Crystal	System	Theory	Remark	Core-level Ga 2p binding-energy shift (relative to its element's mean in the defect-free film) [eV]
amorphous form of InGaZnO4	Ga atom (neighbours O at 1.85, 1.85 and 1.85 Å; H at 1.65 Å; nearest metal Zn at 3.03 Å; 1.65 Å from the defect) at an O vacancy holding one H (charge +1; as H on metal; the missing O was bonded to 2 Ga and 1 Zn; nearest metals Ga at 1.8 Å, Zn at 1.8 Å, Ga at 2.9 Å, Zn at 3.8 Å and Ga at 3.9 Å)	HSE06 ΔSCF on r2SCAN geometries	not checked against measurements; a learned potential made the glass; without the cell's charged background, about 0.2 eV higher per unit of positive charge	0.59
amorphous form of Ga2O3	Ga atom (neighbours O at 1.82, 1.89, 1.95, 2.04 and 2.04 Å; nearest metal Ga at 3.11 Å; 2.0 Å from the defect) at an O vacancy (charge +2; the missing O was bonded to 3 Ga; nearest metals Ga at 1.7 Å, Ga at 2.0 Å, Ga at 2.0 Å, Ga at 3.0 Å and Ga at 3.5 Å)	HSE06 ΔSCF on r2SCAN geometries	not checked against measurements; a learned potential made the glass; includes a lasting rearrangement of the glass; without the cell's charged background, about 0.2 eV higher per unit of positive charge	0.20